Q: What does r2SCAN+rVV10 give for a surface Ta atom (bonded to 10 Ta, and to Cl and Al of the adsorbate; level with the adsorbate-free surface's top heavy atom) beside reacted AlMe2Cl (split into C2H5Al (on Ta), H (on Ta) and Cl (on Ta)) on clean Ta(110) surface (adsorbed at an areal density of 0.81/nm²) (remark: other products may be lower)?
A: The shortest Ta–Ta bond is 2.72 Å, the longest Ta–Ta bond length is 3.40 Å, the Ta–Cl bond length to the adsorbate is 2.63 Å and the Ta–Al bond length to the adsorbate is 3.04 Å.